Calculated properties

| compound | symmetry | system | method | remark | result |
|---|---|---|---|---|---|
| NH3(a) → NH2(a) + H(a) on Ru(0001) precovered with 1.3 hexafluoroacetylacetonato ligands/nm² | - | 1.59 nm² cell, hfac: hexafluoroacetylacetonate | harmonic transition-state theory on optB88-vdW//rev-vdW-DF2 | the same calculation in rev-vdW-DF2 missed its lab check on clean surfaces' barriers | log10(k_f/s⁻¹) at 200 °C -0.7; log10(k_f/s⁻¹) at 300 °C 1.8; log10(k_f/s⁻¹) at 400 °C 3.6; 300 °C reverse rate constant per site at unit coverages, log10(k/s⁻¹) 3.1 |
| MFM capacitor at V = 0 (film: Pca21 Hf0.5Zr0.5O2 (001), both electrodes: Zr (0001)) | - | 8 cation planes thick, ordered alloy, hcp Zr strained to fit the film, abrupt single-domain model, polarization counted from cubic fluorite, polarized from bottom to top, with one O moved from the film's outermost layer into the electrode at the bottom interface, one per 79 Å², neutral cell, planes counted from the interface that the polarization points away from | r²SCAN+rVV10 | not checked against measurements; the electrode is strained by up to 6.6%; an electrode reconstructed | DOS(E_F) of cation plane 1 0.18 per eV per cation; DOS(E_F) of cation plane 2 0.0094 per eV per cation; DOS(E_F) of cation plane 3 0.00066 per eV per cation; DOS(E_F) of cation plane 4 0.00011 per eV per cation; DOS(E_F) of cation plane 5 0.00015 per eV per cation; DOS(E_F) of cation plane 6 0.0017 per eV per cation |
| HfO2(001) (monoclinic, clean surface) | - | C atom (bonded to H and 2 C, and to Hf of the surface; one of 2 alike) of intact adsorbed Ru(EtCp)2, coverage 0.95 per nm² | r²SCAN+rVV10 | the surface is metastable, as it has a lower form; partly dissociated, with a bond stretched by over 18%; a bond of the surface opens | bonded C–H distance 1.08 Å; C–C bond length 1.40 Å; adsorbate–surface C–Hf bond length 2.78 Å; Δz above the uppermost heavy atom of the adsorbate-free surface 2.1 Å |
| SiO2 on Si0.75Ge0.25(001) strained to Si | - | Si dangling bond (backed by two Si and one Ge, a model of the Pb1 centre) with N in place of the Si near the interface, 1.0 Å into the Si0.75Ge0.25 from interface 1 | HSE06 | one site in one model; not checked against measurements | passivation reaction energy (negative if exothermic) exchanging atoms with N2 molecules and Si (Fermi level at mid-gap of Si0.75Ge0.25) -1.49 eV |
| Al2Cu | I4/mcm | bismuth diffusion via vacancies, on Al's site, paired with a vacancy of Al | PBEsol on r²SCAN geometries | not checked against measurements; an upper bound; activation energies built on it missed their lab check | migration energy along [001] 1.12 eV; upper limit of the migration energy within the (110) plane 1.12 eV; upper-bound activation energy for migration in three dimensions 1.35 eV; maximum saddle-point energy of the dopant-moving jumps, with the lowest dopant–vacancy pair as zero 0.91 eV |
| zinc-blende AsGa | F-43m | gallium-site gold (Au_Ga), charge +1, spin 3/2, about C3v symmetry, nucleus: As with 3 Ga at 2.46 to 2.47 Å and 1 Au at 2.53 Å, 2.53 Å from the atom with the most spin | DD-PBE0 on HSE06 geometries | the ground state is unsure | ∫(ρ↑ − ρ↓) dV over the atom's Voronoi cell 0.317 electrons |
| SiH(CH3)3* → SiH(CH3)2* + CH3* on Ir(111) precovered with 11.6 F atoms/nm² | - | 1.03 nm² cell | r²SCAN+rVV10//rev-vdW-DF2 | the same calculation in rev-vdW-DF2 missed its lab check on clean surfaces' barriers; any barrier to entering the layer is left out; only an estimate, as no saddle converged | TS energy vs. gas-phase reactant -2.16 eV |
| the reaction MoO2I2* → MoOI2* + O* on Mo(321) precovered with 7.2 CH3 per nm² | - | 1.11 nm² cell | RPBE//rev-vdW-DF2 | the saddle has no imaginary mode on a rigid slab; the layer rearranges into a higher form than its reference, and a lower one may exist; the search may have missed a lower arrangement of the layer | TS energy vs. gas-phase reactant -0.17 eV; transition-state energy relative to that on the clean surface, both referenced to the gas phase 4.55 eV |
| a-InGaZnO (In:Ga:Zn = 3:2:1) | - | O atom (bonded to 1 In, 1 Ga and 2 Zn; to 1 Ga and 2 Zn without the defect; 3.06 Å from the defect) at an O vacancy holding one H (charge +1; as H on metal; the missing O was bonded to 1 In, 1 Ga and 2 Zn; nearest metals Ga at 1.9 Å, Zn at 2.3 Å, In at 2.5 Å, Zn at 2.6 Å and Ga at 3.2 Å) | LAK on r²SCAN geometries | such values missed their lab check; a learned potential made the glass; includes a lasting rearrangement of the glass | ¹⁷O quadrupolar coupling constant C_Q 3.57 MHz |
| a-SiO2 at a surface coverage of 4.1 OH/nm² | - | reaction O-H* + O-Mg(EtCp)* → (O)2Mg* + EtCpH (later ligand exchange; following O-H* + Mg(EtCp)2 → O-Mg(EtCp)* + EtCpH; the grafted Mg is bonded to one O and one OH of the surface), 1.45 nm² cell | HSE06-D3(BJ)//r²SCAN+rVV10 | one patch of a glass that a learned potential made | theoretical thin-slab E_g including surface states prior to reaction 4.43 eV; ε_HOMO of the starting slab relative to the vacuum level -6.03 eV; pre-reaction slab LUMO (vs. vacuum) -1.61 eV; theoretical band gap of the thin slab at the transition state (surface states included) 5.25 eV; theoretical thin-slab E_g including surface states after reaction and desorption of any gaseous byproduct 5.42 eV; highest occupied orbital energy E_HOMO of the reacted slab (vacuum level at zero, any gaseous product desorbed) -8.45 eV |
| HfSiO4 | I41/amd | Si on Hf's site next to Si on Hf's site, charge -2, atom: Si with 3 O at 1.70 to 1.77 Å and 1 Si at 2.36 Å, part of the defect | r²SCAN ΔSCF | such values missed their lab check; the frozen core may make Si's shifts 10 to 20% too large | Si 2p core-level binding energy shift from the defect-free crystal -0.58 eV; initial-state Si 2p binding-energy shift with respect to the pristine crystal -0.33 eV; ΔE_B(Si 2p) due to final-state effects (vs. the pristine host) -0.25 eV |
| hydrolysis of the Si–Br bond in Si(SiH3)3–Br (a cluster model of halogen-etched silicon) in aqueous solution | - | 2 further explicit waters, in pure water, associative path | ωB97M-V/SMD//B3LYP-D4 | this method missed its lab check; the change with temperature is unreliable; rough, as its top isn't a saddle | Gibbs energy of activation at 80 °C taken as the largest increase from the reactants or any preceding minimum 33.4 kJ/mol; log10 of the Eyring rate constant per bond (s⁻¹) in pure water at 80 °C 7.9; Gibbs energy of activation at 160 °C taken as the largest increase from the reactants or any preceding minimum 45.0 kJ/mol; log10 of the Eyring rate constant per bond (s⁻¹) in pure water at 160 °C 7.5 |
| monoclinic O2Zr | - | zirconium-site tantalum (Ta_Zr), net spin 0 μB at charge +1 and 1 μB at charge 0 | HISS | from an extrapolated curve; such barriers missed their lab check, and real ones can be far lower | classical thermal barrier for electron capture from the 1D configuration-coordinate model, starting charge state +1 0.00 eV |
| thermal ALD of TiSi2 on Si-terminated C54-TiSi2(111) from Ti(C6H6)2, then SiH3CH3 | - | doses: 10 Pa for 2 s then 100 Pa for 10 s, with 5 s purges | a mean-field microkinetic model on rev-vdW-DF2 (worse than guessing on published processes) | this model missed its lab check; the model has no sink for the precursor's carbon, so any that stays limits growth; saturation is unsure, as dense layers rebuild the surface; no growth of TiSi2, with solid C favoured; that may be false, as this functional puts deposition too far uphill | net Si deposition per ALD cycle at 300 °C 0.00 atoms/nm²; net Ti deposition per ALD cycle at 300 °C 0.00 atoms/nm² |
| HfO4Zr | Pc | gallium-fluorine pair (Ga_Hf–F_O), polar orthorhombic phase, Hf and Zr in alternate (001) planes, charge +1, spin 1/2, on the O site with 2 Hf and 1 Zr at a mean 2.11 Å, about C1 symmetry, nucleus: O with 2 Hf at 2.01 to 2.21 Å and 1 Zr at 2.16 Å, 2.68 Å from the atom with the most spin | r²SCAN on HSE06 geometries | a lower, rearranged state exists; in a test radical the isotropic part was over 25% off the all-electron value | ¹⁷O isotropic hyperfine coupling constant -10.8 MHz; ¹⁷O anisotropic HFCC A_aniso (A∥ = A_iso + 2A_aniso) -11.3 MHz |
| hexagonal La2O3 | P-3m1 | Ge on La's site, charge -3 | r²SCAN | such values missed their lab check, which had only other elements | La 3d XPS binding energy shift from the pristine host (initial-state approximation, one atom 5.7 Å away from the defect center) -0.62 eV; La 3d XPS binding energy shift from the pristine host (initial-state approximation, one atom 5.8 Å away from the defect center) -0.59 eV |